DFT results

VCoSc<sub>2</sub>O<sub>6</sub> in R3, No. 146 / r2SCAN meta-GGA / magnetic moment per atom 0.40 μB per atom
Pt2Mo-type VNi2 in Immm, +3% shear strain between [010] and [100] / r2SCAN meta-GGA / density of states N(E) averaged over approximately E<sub>F</sub> ± 0.2 eV 0.819 states/eV per atom / average electron speed at the Fermi level 3.624 10⁵ m/s / strain energy E<sub>s</sub> 4.499 meV atom⁻¹ / shearing stress (τ) 4.316 GPa
FeCo3Ni3 in P63/m, -3.6% biaxial strain in the (0001) plane, other dimensions held / HSE06 hybrid DFT / magnetic moment per atom 1.46 μB per atom
ordered TaW<sub>0.8</sub>Mo<sub>0.2</sub> in P4/mmm, No. 123 / DFT (PBEsol) / density of states N(E) averaged over approximately E<sub>F</sub> ± 0.2 eV 0.680 states/eV per atom / isotropic shear modulus μ (Hill approximation) 81.75 GPa / E<sub>VRH</sub> 222.0 GPa / elastic modulus C<sub>11</sub> 385.9 GPa / elastic modulus C<sub>12</sub> 194.2 GPa / elastic modulus C<sub>13</sub> 199.6 GPa